Calculated properties

HfO2 (monoclinic, (001) orientation) on SiO2 (amorphous), Si atom (bonded to 1 H at 1.48 Å and 4 O at 1.69 to 1.79 Å; bonded to the added H; 4.3 Å into the amorphous SiO2 from the interface) at interstitial H (charge -1; 5.2 Å into the amorphous SiO2 from the interface) in a stack / HSE06 ΔSCF (remark: atoms' shifts narrowly missed their lab check; one small model of the interface; the frozen core made Si's shifts 12% too large in test molecules) / Si 2p binding energy shift relative to the average inside the defect-free amorphous SiO2 -2.03 eV
perovskite (SrTiO3)_8 containing 1 Sr-site La and 1 O-site N, stress-free P1 cell, most stable ordering found, pseudocubic frame with a ≤ b ≤ c / DFT-PBEsol (remark: not checked against measurements; functionals disagree on whether it's polar; the cell is polar, so this may be a frozen ferroelectric's response; omits the quantum motion that keeps real SrTiO3 non-polar; includes local shifts around the defects) / P_ion (formal charges) 9.6 μC/cm2
gas-phase dissociative ionization e⁻ + Si(CH2Ph)F3 → Si(CH2Ph)F2⁺ (rearranged) + F + 2 e⁻ / r2SCAN-D4//ωB97X-D3(BJ) (remark: not checked against measurements) / thermochemical threshold Eth(0 K) 13.66 eV
missing O atom with F added, near the boundary of amorphous HfO2 on amorphous InGaZn4O7, at a depth of 2.7 Å in amorphous InGaZn4O7 from interface 1 / HISS (remark: one site in one model; not checked against measurements) / E_bind of F (isolated-atom reference, positive = stable against loss of the atom), same charge +1 with and without the atom 5.96 eV
CH3C(O)O* dissociation to CH2C(O)O* + H* at the (111) surface of molybdenum / r2SCAN+rVV10//rev-vdW-DF2 (remark: not checked against measurements) / reaction energy with each species adsorbed separately -0.43 eV
In-Ga-Zn oxide (amorphous, 4:2:3 metal atomic ratio), O atom (bonded to 3 In and 1 Zn; to 2 In and 1 Zn without the defect; 3.58 Å from the defect) at an O vacancy (charge 0; the missing O was bonded to 3 In and 1 Zn; nearest metals Zn at 1.8 Å, In at 2.1 Å, In at 2.6 Å, In at 2.7 Å and Ga at 3.1 Å) / DFT-r2SCAN (remark: such values missed their lab check; a learned potential made the glass) / electric quadrupole coupling constant C_Q of the O-17 nucleus -2.12 MHz / asymmetry ηQ of the quadrupole coupling tensor 0.15
SiO2/4H-SiC(11-20) stack, Si atom (bonded to 3 C at 1.88 to 1.97 Å and 1 Si at 2.44 Å; 1.9 Å from the defect's centre; 2.4 Å into the 4H-SiC from the interface) at a C vacancy (charge -2; 3.8 Å into the 4H-SiC from the interface) in a stack / r2SCAN ΔSCF on HSE06 geometries (remark: atoms' shifts narrowly missed their lab check; one small model of the interface; the frozen core made Si's shifts 12% too large in test molecules) / Si 2p core-level shift relative to the mean binding energy inside defect-free 4H-SiC -1.83 eV
bare monoclinic HfO2(-111), reaction HfCp(NMe2)3 → Hf(C5H5)(NMe2)2* + NMe2* (dissociative adsorption), A = 1.31 nm² per surface cell / r2SCAN+rVV10 (remark: not checked against measurements; a more strongly bound state lies off this path) / ΔE_ads before reaction (negative if bound) -2.85 eV
amorphous In-Ga-Zn oxide (In:Ga:Zn = 3:1:1), O atom (bonded to 3 In; 3.49 Å from the defect) at interstitial H (charge -1; as H on metal; nearest metals In at 1.9 Å, In at 2.1 Å, In at 2.9 Å, In at 3.2 Å and In at 3.7 Å) / HSE06 on r2SCAN geometries (remark: such values missed their lab check; a learned potential made the glass; usually not the lowest form at this charge; includes a lasting rearrangement of the glass) / electric quadrupole coupling constant C_Q of the O-17 nucleus 5.09 MHz
atomic O adsorbed on hydroxylated rutile SnO2(110), with 4.7 terminal OH and 4.7 bridging OH per nm², coverage of 0.78 × 10¹⁴ cm⁻² / r2SCAN+rVV10 (remark: at best metastable, as a reacted form is lower in r2SCAN+rVV10; a bond of the surface opens) / surface distortion energy 2.24 eV / interaction energy of the deformed adsorbate and surface -3.65 eV / adsorption energy contribution from nonlocal vdW correlation -0.10 eV / change in zero-point vibrational energy on adsorption 0.08 eV / highest harmonic wavenumber of the adsorbate 959 cm⁻¹
the reaction HCOOH* + Cl* → HCOO* + HCl* on Rh(111) / RPBE//rev-vdW-DF2 (remark: the top lies below the separated reactants or products) / ΔE‡ from the separately adsorbed reactants 0.81 eV
SiGe (F-43m) at 6.25% In occupancy of the Si site (1.5×10²¹ In atoms per cm³), ordered alloy, neutral dopants in a periodic supercell, undoped r2SCAN lattice parameters, without SOC / TASK on r2SCAN geometries (remark: not checked against measurements) / calculated intrinsic band gap of the host material 1.105 eV